{"formula": "rhombohedral As₂SbSn", "sg": "R3m, rhombohedral", "case": "substitutional lead impurity at the tin site, 1 in 7", "xc": "r2SCAN+SOC", "density of electronic states g(E) within roughly 0.4 eV on either side of the Fermi level [states/eV per atom]": 0.395}
{"formula": "trigonal FeZn₂Al₆ intermetallic", "sg": "P31m, trigonal", "case": "substitutional magnesium impurity at the zinc site, 1 in 12", "xc": "HSE06 hybrid DFT", "density of electronic states g(E) within roughly 0.4 eV on either side of the Fermi level [states/eV per atom]": 0.312}
{"formula": "Sn2SSe3", "sg": "Pmn21", "case": "sheet, 1 layer", "xc": "rev-vdW-DF2", "cleavage energy Ecl [J m⁻²]": 0.3}
{"formula": "orthorhombic AlKSeTe", "sg": "I2₁2₁2₁, orthorhombic", "xc": "HSE06 hybrid DFT", "computed E_gap [eV]": 3.4}
{"formula": "Co₂PtNi₂Al₅ intermetallic", "case": "thin film exposing the (101) face, about 8 Å thick (on the ordered crystal's own axes), with Si for the outermost Al", "xc": "r2SCAN meta-GGA", "net magnetic moment μ [μB per atom]": 0.2}
{"formula": "orthorhombic AuBr₄CuI₂Rb₂", "sg": "Fmmm, orthorhombic", "xc": "TPSS", "computed E_gap [eV]": 0.8}
{"formula": "SbP5", "sg": "Cm", "case": "Te substituting for P (site 2 of 5), 1 in 30", "xc": "PET-OMat-S+D3(BJ) (machine-learned potential)", "substitution energy E_sub [eV]": 0.6}
{"formula": "rhombohedral La₂MnIr₃ intermetallic", "sg": "R3̄m, rhombohedral", "case": "neutral antisite lanthanum on the manganese sublattice, 24-atom cell", "xc": "r2SCAN meta-GGA", "average outward movement of the atoms coordinating the defect site [Å]": 0.116, "largest displacement of a host atom [Å]": 0.118}
{"formula": "orthorhombic LaYIrGa intermetallic", "sg": "Amm2, orthorhombic", "case": "(010) facet, 6.2 Å film", "xc": "HSE06 hybrid DFT", "vacuum work function [eV]": 3.1}
{"formula": "monoclinic FLaO₃Se", "sg": "P2₁/m, monoclinic", "case": "(010) facet, 11.1 Å film", "xc": "HSE06 hybrid DFT", "remark": "doubtful: the cells may differ in a second way, such as a distortion that only some of them made, so their differences needn't come from the stated change", "surface energy [J m⁻²]": 0.4}
{"formula": "tetragonal germanium(IV) sulfide", "sg": "P4₂/nmc, tetragonal", "case": "substitutional bismuth impurity at the germanium site, 1 in 8", "xc": "HSE06+D3(BJ)", "remark": "doubtful", "net spin magnetization integrated over the cell [μB]": 0.500, "maximum atom-resolved spin moment [μB]": 0.106}
{"formula": "InGaS2", "sg": "C2/c", "xc": "HISS", "computed E_gap [eV]": 1.3}
{"formula": "triclinic Al₂AsGaN₂", "sg": "P1, triclinic", "xc": "DFT (PBEsol)", "density of electronic states g(E) within roughly 0.4 eV on either side of the Fermi level [states/eV per atom]": 0.076}
{"formula": "tetragonal TiPtNiZn intermetallic", "sg": "I4̄m2, tetragonal", "case": "(100) facet, 5.7 Å film", "xc": "r2SCAN meta-GGA", "average nearest-neighbor distance [Å]": 2.550, "separation of the film's two opposite outermost atomic planes [Å]": 4.212, "shortest interatomic distance d_min [Å]": 2.461}
{"formula": "In5AlP4As2", "sg": "Pm", "case": "neutral P-on-As antisite (next to 2 Al and 2 In), 24-atom cell, from the pure elements", "xc": "DFT (PBEsol)", "formation energy [eV]": -0.1}
{"formula": "HfAg7Au", "sg": "Imm2", "xc": "MACE-MPA-0 (machine-learned potential)", "bulk elastic modulus [GPa]": 91}
{"formula": "K2Mg2Si2O7", "sg": "P-31m", "case": "(10-10) surface, 4.4 Å film", "xc": "HSE06 hybrid DFT", "ionization energy [eV]": 5.1}
{"formula": "rhombohedral cobalt gold antimonide Co₃AuSb₁₂", "sg": "R3̄, rhombohedral", "case": "neutral missing cobalt atom, 32-atom cell, from the pure elements", "xc": "DFT (PBEsol)", "formation energy [eV]": 1.5}
{"formula": "perovskite calcium metaplumbate", "case": "(100) facet, 5.9 Å film", "xc": "r2SCAN+rVV10", "surface energy [J m⁻²]": 1.2}
{"formula": "monoclinic titanium iron nitride Ti₅FeN₆", "sg": "C2/m, monoclinic", "case": "(010) facet, 4.5 Å film", "xc": "HSE06 hybrid DFT", "remark": "not the ground state; doubtful: it includes the strain energy of another functional's geometry", "surface energy [J m⁻²]": 3.3}
{"formula": "Rh3In", "sg": "I4/mmm", "case": "(100) surface, 7.9 Å film", "xc": "HSE06 hybrid DFT", "computed E_gap [eV]": 0.0}
{"formula": "cubic MnFe₂Ga intermetallic", "sg": "Fm3̄m, cubic", "case": "(110) facet, 4.0 Å film", "xc": "DFT (PBEsol)", "remark": "not the ground state", "surface energy [J m⁻²]": 2.5}
{"formula": "tetragonal ordered Ba₀.₅Sr₀.₂₅Ca₀.₂₅", "sg": "P4mm, tetragonal", "case": "(110) facet, 6.8 Å film", "xc": "r2SCAN meta-GGA", "average nearest-neighbor distance [Å]": 3.888, "separation of the film's two opposite outermost atomic planes [Å]": 3.616, "shortest interatomic distance d_min [Å]": 3.776}
{"formula": "monoclinic lead tin sulfide Pb₃SnS₄", "sg": "C2/m, monoclinic", "case": "(010) facet, 8.3 Å film", "xc": "HSE06 hybrid DFT", "computed direct gap Eg,dir [eV]": 1.855}
{"formula": "Mn2Ga2Si", "sg": "P-3m1", "case": "(0001) surface, 14.9 Å film", "xc": "WC", "net magnetic moment μ [μB per atom]": 0.9}
{"formula": "CoMnO3", "sg": "R-3", "case": "neutral Li interstitial, 40-atom cell", "xc": "HLE16", "net spin magnetization integrated over the cell [μB]": 0.999, "maximum atom-resolved spin moment [μB]": 3.767}
{"formula": "Ti2TaMoPt4Al8", "sg": "Fmm2", "xc": "MACE-MPA-0 (machine-learned potential)", "max. Γ phonon freq. (computed cell) [1/cm]": 317.2}
{"formula": "trigonal calcium rhodium oxide CaRh₂O₆", "sg": "P3̄1m, trigonal", "xc": "r2SCAN meta-GGA", "cell parameter a [Å]": 5.154, "cell parameter along the c axis [Å]": 4.939}
{"formula": "tetragonal Y₅PtAu₄ intermetallic", "sg": "P4/mmm, tetragonal", "case": "(101) facet, 3.5 Å film", "xc": "HSE06 hybrid DFT", "vacuum work function [eV]": 3.6}
{"formula": "orthorhombic calcium palladium germanide CaPdGe₂", "sg": "Cmcm, orthorhombic", "xc": "SOGGA", "remark": "doubtful: it includes the strain energy of another functional's geometry", "heat of formation [eV/atom]": -0.7}
{"formula": "hexagonal hafnium gallium nitride Hf₃GaN₂", "sg": "P6₃/mmc, hexagonal", "xc": "r2SCAN meta-GGA", "cell parameter a [Å]": 3.182, "cell parameter along the c axis [Å]": 19.28}
{"formula": "tetragonal TiTa₅Ni₂ intermetallic", "sg": "P4̄m2, tetragonal", "xc": "DFT (PBEsol)", "Debye temperature ΘD from the average sound velocity [K]": 354.2}